r2SCAN+U predicts that FeTaO4 (Pna21, #33) has a volume per atom of 11 A^3/atom.